compound & space group & case & functional & remark & result \\
\hline
CrAu$_8$ & I4/mmm & (110)-oriented surface, d$_{slab}$ = 12.2 Å & PET-OMat-S (machine-learned potential) & - & surface energy 0.80 J/m2 \\
Hf$_2$Ta$_2$CN$_3$ & P$\bar{3}$m1 & vanadium on the Ta site, site fraction 1/8 & DFT (PBEsol) & - & average DOS within approximately ±0.4 eV of the Fermi level 0.328 states/eV per atom \\
PtV2Te6 & - & As substituting for Te (next to 1 Pt and 2 V) in a sheet, 1 in 18 & DFT (PBEsol) & doubtful & cell spin magnetic moment 2.323 μ_B \\
orthorhombic yttrium nickelate perovskite & - & (001)-oriented surface, d$_{slab}$ = 10.3 Å & hybrid DFT (HSE06) & - & largest atomic spin magnetic moment 1.067 μ_B \\
Sc$_4$GaC$_2$Bi & P$\bar{6}$m2 & - & hybrid DFT (HSE06) & - & average DOS within approximately ±0.4 eV of the Fermi level 0.246 states/eV per atom \\
La$_8$Sn$_5$P & I$\bar{4}$ & - & DFT (r2SCAN) & - & unit-cell edge length a 9.693 angstrom; cell length c 9.764 angstrom \\
Pd$_2$AgAuZn & Cmcm & - & hybrid DFT (HSE06) & - & computed E$_{gap}$ 0.00 eV \\
iron monoboride & Cmcm & Bi on the Fe site, site fraction 1/12 & SevenNet-l3i5 (machine-learned potential) & - & ΔE$_{sub}$ 5.98 eV \\
Sr2FeO3Br & P4/nmm & - & BEEF-vdW & doubtful: differences from other cells or methods may come from unequal k-meshes, smearings or other settings & spin polarization near E$_F$ -74.74 % \\
Pb$_2$ZrNbO$_6$ & R3m & In on the Pb site (site 1 of 2), site fraction 1/8 & DFT (r2SCAN) & - & average DOS within approximately ±0.4 eV of the Fermi level 0.312 states/eV per atom \\
Ti$_2$Pt$_9$Ge & P4/mmm & neutral Ti-site vacancy, 24 atoms/cell & MGGAC & - & average DOS within approximately ±0.4 eV of the Fermi level 0.534 states/eV per atom \\
TiZnGa & - & (11-20) film, slab thickness of about 8 Å & DFT (PBEsol) & - & average DOS within approximately ±0.2 eV of the Fermi level 0.712 states/eV per atom \\
MgYPd & Pnma & - & DFT (PBEsol) & without LO-TO splitting & highest Γ-point phonon frequency 271 1/cm \\
Cu$_4$In$_2$SnBi & Pmm2 & - & DFT (PBEsol) & - & bulk modulus B$_0$ 88 GPa \\
Ba2SrS3 & P-3m1 & (10-10) surface, 7.6 Å film & DFT (PBEsol) & - & ionization energy 4.84 eV \\
Na$_2$SrO$_2$ & P$\bar{3}$m1 & neutral Na-site vacancy, 45 atoms/cell & optB88-vdW & - & cell spin magnetic moment 0.935 μ_B; largest atomic spin magnetic moment 0.086 μ_B \\
BaSrCa$_2$Cu & P2/m & K on the Ba site, site fraction 1/6 & DFT (PBEsol) & - & ΔE$_{sub}$ 0.27 eV \\
calcium hexafluorotitanate & Fm$\bar{3}$m & (001)-oriented surface, d$_{slab}$ = 12.3 Å & DFT (LDA) & - & conduction band minimum below the vacuum level 4.48 eV \\
Y3Ru3Zn8 & C2/m & neutral Y vacancy (12-fold site), 28-atom cell & optB88-vdW & - & average DOS within approximately ±0.4 eV of the Fermi level 0.642 states/eV per atom \\
cubic perovskite BaMoO$_3$ & Pm$\bar{3}$m & - & MS1 & - & average DOS within approximately ±0.4 eV of the Fermi level 0.380 states/eV per atom \\
Mg14CrGa & P-6m2 & - & hybrid DFT (HSE06) & - & average DOS within approximately ±0.4 eV of the Fermi level 0.312 states/eV per atom; spin polarization near E$_F$ -6.30 %; largest atomic spin magnetic moment 4.357 μ_B \\
Hf$_2$WIrO$_8$ & Cmmm & neutral Hf-site vacancy, 24-atom supercell, elemental reference states & BLYP & doubtful: it includes the strain energy of another functional's geometry & defect formation energy 8.00 eV \\
Si$_6$C$_5$Ge & Pm & P on the C site (site 5 of 5), x_P = 5% & DFT (LDA) & - & average DOS within approximately ±0.4 eV of the Fermi level 0.108 states/eV per atom \\
Ta$_2$V$_3$Mo & R$\bar{3}$m & Cr on the vanadium site, site fraction 1/12 & DFT (PBEsol) & - & ΔE$_{sub}$ -0.01 eV \\
ordered Ba$_{0.5}$Sr$_{0.25}$Ca$_{0.25}$ & P4mm & (110)-oriented surface, d$_{slab}$ = 6.8 Å & HISS+SOC & - & computed E$_{gap}$ 0.00 eV \\
MoSn2O6 & P42/mnm & F substituting for O (site 1 of 2), 1 in 24 & DFT (PBEsol) & - & average DOS within approximately ±0.4 eV of the Fermi level 0.361 states/eV per atom; spin polarization near E$_F$ 8.15 %; cell spin magnetic moment 1.02 μ_B; largest atomic spin magnetic moment 0.258 μ_B \\
NbV$_4$Ru & Amm2 & - & PET-OMAD-S (machine-learned potential) & - & polycrystalline shear wave velocity 2.688 km/s; Θ$_D$ (elastic) 376.8 K \\
In$_4$AlAs$_2$Sb$_3$ & Imm2 & - & PET-MAD-S 1.6 (machine-learned potential) & - & Hill shear modulus 24.44 GPa; Young's modulus E in the Hill approximation 62.95 GPa; ν (Hill average) 0.288; calculated Vickers hardness (empirical relation) 3.690 GPa; longitudinal acoustic velocity (polycrystalline average) 3.913 km/s; polycrystalline shear wave velocity 2.135 km/s \\
Fe2Co3Pd3 & P3m1 & Li substituting for Pd (next to 6 Co and 6 Pd), 8.33% Li & DFT (r2SCAN) & - & average DOS within approximately ±0.4 eV of the Fermi level 0.666 states/eV per atom; spin polarization near E$_F$ -57.08 %; cell spin magnetic moment 48.45 μ_B; largest atomic spin magnetic moment 3.041 μ_B \\
BeGeSb$_2$ & I$\bar{4}$2d & (110)-oriented surface, d$_{slab}$ = 6.2 Å & PET-OMat-S (machine-learned potential) & - & surface energy 0.66 J/m2 \\
TiSn$_3$S$_4$Se$_4$ & C2 & - & PBEsol+DMFT & - & highest long-lived on-site d-electron moment in the paramagnetic (PM) phase 0.047 μ_B; max. d-shell μ$_{inst}$ 1.417 μ_B \\
Ca$_2$Sn$_2$AsP & - & (110) film, approx. thickness 12 Å, Y instead of the outermost Ca & HISS+SOC & doubtful & average DOS within approximately ±0.2 eV of the Fermi level 0.135 states/eV per atom \\